DFT-r2SCAN gives Ag3Ti2 (I4/mmm, #139) (external pressure of 10 GPa) a lattice parameter a of 3.320 Å, a unit cell dimension c of 14.51 Å, a volumetric mass density of 8.708 g/cm3, a mean NN distance of 2.759 Å, a shortest Ag–X distance (X in the first shell) of 2.759 Å and a maximum distance from Ag to its first-shell neighbors of 2.905 Å.

rev-vdW-DF2 gives PSe2Ti2 (R-3m, #166) a lattice parameter a of 3.507 Å, a unit cell dimension c of 26.61 Å, a volumetric mass density of 5.004 g/cm3 and a mean NN distance of 2.507 Å.

DFT-PBEsol predicts that Cd2HgS3 (Cc, #9) has a lattice parameter a of 7.165 Å, a unit-cell parameter b of 12.41 Å, a unit cell dimension c of 7.171 Å, a volumetric mass density of 5.766 g/cm3, a mean NN distance of 2.529 Å and a conventional unit-cell parameter β of 109.5 degrees.

DFT-r2SCAN gives CGeSi2 (Cmm2, #35) ([001] axis strained uniaxially by +3%) a lattice parameter a of 6.949 Å, a unit-cell parameter b of 13.94 Å, a unit cell dimension c of 5.046 Å, a volumetric mass density of 3.827 g/cm3, a mean NN distance of 2.072 Å and a shortest C–X distance (X in the first shell) of 1.944 Å.

r2SCAN+rVV10 gives S6SnTaZr (Cm, #8) a lattice parameter a of 19.03 Å, a unit-cell parameter b of 3.561 Å, a unit cell dimension c of 5.855 Å, a volumetric mass density of 4.881 g/cm3, a mean NN distance of 2.500 Å and a conventional unit-cell parameter β of 90.51 degrees.

DFT-r2SCAN predicts that As3CsCu2Mg2 (Pmmm, #47) (external pressure of 1 GPa) has a lattice parameter a of 3.917 Å, a unit-cell parameter b of 4.327 Å, a unit cell dimension c of 10.79 Å, a volumetric mass density of 4.846 g/cm3, a mean NN distance of 2.671 Å and a shortest Mg–X distance (X in the first shell) of 2.548 Å.

HSE06+D3 predicts that C7H5P (Pc, #7) has a lattice parameter a of 4.029 Å, a unit-cell parameter b of 5.781 Å, a unit cell dimension c of 13.96 Å, a volumetric mass density of 1.232 g/cm3, a mean NN distance of 1.163 Å and a conventional unit-cell parameter β of 95.48 degrees.

DFT-r2SCAN gives Pd2PtV3 (P4/mmm, #123) a lattice parameter a of 2.673 Å, a unit cell dimension c of 11.69 Å, a volumetric mass density of 11.15 g/cm3, a mean NN distance of 2.673 Å, a shortest V–X distance (X in the first shell) of 2.673 Å and a maximum distance from V to its first-shell neighbors of 2.718 Å.